r2SCAN+rVV10 gives Sb(0001) on top of NiSi(111) a work of separation of 1.51 J/m², a shortest distance across of 2.39 Å and a contact potential of -0.129 eV.

r2SCAN+rVV10 predicts that Im-3m V(100) on F-43m ZnTe(100), fit 2 (remark: this method failed a lab check: work of separation) has a work of separation of 2.19 J/m².

r2SCAN+rVV10 gives P-3m1 CaCd2P2(10-11) on P63mc ZnO(10-10) a work of separation of 1.09 J/m², a shortest distance across of 2.28 Å and an interface dipole of -0.567 eV.

r2SCAN+rVV10 gives Mo2C(010) on top of HfSe3(001) (remark: this method failed a lab check: work of separation) a work of separation of 1.82 J/m².